Formula  Case  Functional  Remark  log10 k (Eyring, per bond, k in s⁻¹, 80 °C, 1 M etchant)
splitting of the B(OH)2-OSi(OH)3 cluster (borosilicate glass model) at its B-O linkage by F⁻ in aqueous medium  without additional explicit water molecules, etchant 1 mol L⁻¹, associative route  LC-ωPBE-D3(BJ)/SMD//B3LYP-D4  this method missed its lab check; the change with temperature is unreliable; with so few waters the barrier may be far off  -0.5